compound, symmetry, system, method, remark, result
borophosphosilicate glass with a 3:2:14 molar ratio of boron to phosphorus to silicon (model composition Si28B6P4O75), -, "reaction P-O + H2 → P-H + H-O of one molecule with one P-O bond, at one 1.57 Å bond picked as typical, with the attacked P bonded to 4 O, and the leaving O to 1 P and 1 Si at an angle of 128° to the bond", transition-state theory on r2SCAN+rVV10, not checked against measurements; the glass is a bond-switching model; may be several orders of magnitude too high; the highest of 2 saddles; the H passes by way of another atom; a higher saddle may lie on the way; no tunnelling or back reaction, "log₁₀ of the elementary-step rate constant in s⁻¹ once the molecule has reached the bond, at 25 °C -26.8; log10 per-bond rate (s⁻¹, equilibrated with 1 bar of gas, 25 °C) -30.5"
"TiO2/HfO2 superlattice (rutile phase, (110) stacking)", -, "2 and 2 cation planes in turn, stress-free, space group P-1, the ideal rutile cell's axes a ≤ b", DFT-LDA, the same calculation in r2SCAN+rVV10 missed its lab check; undoped rutile TiO2 comes out much too soft, soft-mode frequency along the a axis 172 1/cm; frequency of the b-polarised soft phonon 172 1/cm; soft-mode frequency (E ∥ c) 78 1/cm; a-axis soft-mode contribution normalized to the a-axis ionic dielectric constant 0.10; fractional soft-mode contribution to ε_ion along b 0.20; Δε_soft/ε_ion along c 0.20
amorphous SiO2 with 1.4 free OH groups per nm², -, "one impact of a neutral 25 eV H atom, incident along the normal, aimed at a point 0.1 Å from the highest Si atom, on a line that passes 1.28 Å from O at the top and 1.96 Å from H 0.1 Å above the top, slab at 0 K, depths below the host's highest atom, negative above it", r2SCAN molecular dynamics, "the pseudopotentials make the closest collision's repulsion too low; one trajectory, not a mean; a learned potential made the glass", projectile nearest-neighbour distance after 5.7 fs 1.12 Å; projectile nearest-neighbour distance after 6.8 fs 1.69 Å; projectile nearest-neighbour distance after 7.7 fs 2.08 Å; projectile nearest-neighbour distance after 8.7 fs 2.57 Å; projectile nearest-neighbour distance after 9.7 fs 3.11 Å
isolated neutral Si–Zn atom pair, -, "lowest electronic state found, head-on collision, by centre-of-mass energy", scalar-relativistic MP2, not checked against measurements, classical turning point at 1000 eV 0.4666 Å; classical turning point at 3000 eV 0.3116 Å
solid Ta(tBu-amd)2(NtBu)Br, -, "molecular crystal, space group P21/c, 4 formula units per primitive cell, an ordered model of a disordered crystal", PBE0-D4//rev-vdW-DF2, the same calculation in rev-vdW-DF2 missed its lab check on differences between like compounds, "static-lattice sublimation energy 120.8 kJ mol⁻¹; molar enthalpy of sublimation at T = 298 K, taken as the electronic sublimation energy minus 2RT 115.8 kJ mol⁻¹; D4 dispersion contribution to the static sublimation energy 133.2 kJ mol⁻¹"
bare Ru(0001), -, "one impact of a neutral 35 eV Ar atom, incident along the normal, aimed at a point 0.1 Å from the middle of the widest gap between the top atoms, on a line that passes 1.46 Å from Ru at the top and 1.58 Å from Ru at the top, slab at 0 K, depths below the host's highest atom, negative above it", r2SCAN molecular dynamics, "one trajectory, not a mean", projectile KE after 41 fs 1.75 eV; projectile KE after 107.2 fs 1.57 eV; projectile KE after 129.7 fs 1.96 eV; projectile KE after 150.2 fs 2.21 eV; projectile KE after 189.5 fs 2.29 eV
amorphous Ga-Zn-O with Ga:Zn = 1:5, -, "O atom (bonded to 1 Ga and 2 Zn; to 1 Ga and 3 Zn without the defect; 3.04 Å from the defect) at interstitial H (charge -1; as H on metal; nearest metals Zn at 1.7 Å, Zn at 2.0 Å, Zn at 2.2 Å, Zn at 3.0 Å and Ga at 3.2 Å)", LAK on r2SCAN geometries, such values missed their lab check; a learned potential made the glass; usually not the lowest form at this charge, ¹⁷O QCC (C_Q) 2.80 MHz
interstitial O near the interface of amorphous HfO2 on amorphous SiO2, -, "0.3 Å into the amorphous HfO2 from interface 2, bonded to 2 O at charge +2, bonded to 1 Hf + 1 Si at charge -2, Fermi level at the VBM of amorphous HfO2, against O2 molecules", r2SCAN meta-GGA, one site in one model; probably a metastable form; not checked against measurements, formation energy of the defect with charge q = +1 0.99 eV; formation energy of the defect with charge q = 0 1.03 eV
Al, #225, "Ti on one Al site paired with F displaced from the center of a second, vacant Al site, 108-site supercell, 4.19 Å apart, on lattice sites 2.82 Å apart, sharing no host neighbours, F beside 3 Al", PBEsol on rescaled r2SCAN geometries, "the same calculation in r2SCAN missed its lab check on indium's pairs in Cu and Ag; takes r2SCAN's k-mesh correction, which is too large for this functional; may include binding to the vacancy beside F; the interaction reaches far, so further shells and periodic images may matter", binding energy (positive for attraction) -0.165 eV
hexagonal BN, -, "vacancy–H complex (V_B–H_i), at the measured lattice, charge 0, spin 1, about C2v symmetry, nucleus: B with 3 N at 1.40 to 1.45 Å, 1.4 Å from the atom with the most spin, mean of 2 alike, the lower in isotropic coupling's size of 2 such", PBEsol on HSE06 geometries, -, a_iso(¹¹B) -4.47 MHz; dipolar hyperfine coupling T of ¹¹B (A∥ = a_iso + 2T) 3.13 MHz; nuclear quadrupole coupling constant of ¹¹B 3.18 MHz; Voronoi spin population of the atom 0.009 electrons
GaN(10-10) clean surface, -, "reaction Zn (adatom) + Ga (top layer) → Zn (top layer) + Ga (adatom) (an adatom's exchange into the top layer), 1.32 nm² cell", ωB97M-V//r2SCAN+rVV10, not checked against measurements, Ea 1.23 eV; backward reaction barrier 1.54 eV
Mg-doped polar orthorhombic Hf0.5Zr0.5O2 (Pca2₁) with Mg on 3.12% of cation sites and charge-compensating vacancies on 1.56% of O sites, -, "(001) film at 0% biaxial strain, one quasi-random Zr16Hf15MgO63 cell, single domain, axis 1 the long one and 3 along the polarization as counted from fluorite", r2SCAN meta-GGA, not checked against measurements, "piezoelectric modulus d33,f of a laterally clamped film along the surface normal -3.11 pm/V"
180°-twisted (antiparallel) PtS2 bilayer whose stacking slides from AbC AcB to AbC BaC, -, "under a vertical pressure of 2 GPa, sites lettered from the bottom, anions in capitals", r2SCAN+rVV10, this method missed its lab check, shear domain-wall width w from the Frenkel-Kontorova (FK) model 2.48 nm
reaction [Ga(C2HO4)(H2O)5]²⁺ ⇌ [Ga(C2O4)(H2O)4]⁺ + H2O + H⁺ in aqueous solution, -, "ligand, in any protonation state: oxalate", PBE0-D3(BJ)/SMD//B3LYP-D4 with no outer waters and a literature proton hydration energy, the same calculation in ωB97M-V/SMD missed its lab check; the method's mean absolute error on like measurements is 4.1 log units, acid dissociation constant (pKa) at 25 °C -6.7
gaseous GeMe3(Me-amd), -, "name: (N,N'-dimethylacetamidinato)trimethylgermane", ωB97M-V//ωB97X-D3(BJ), not checked against measurements, IE_v 7.54 eV; adiabatic IE 7.19 eV
"reactant-side complex (gas-phase ligand exchange, Ga(CH3)3 + AlH(CH3)2 → GaH(CH3)2 + Al(CH3)3)", -, singlet, ωB97X-D3(BJ), -, Al-C bond distance (bond that forms during the reaction) 2.12 Å; Mayer bond order of the Al–C bond formed in the reaction 0.61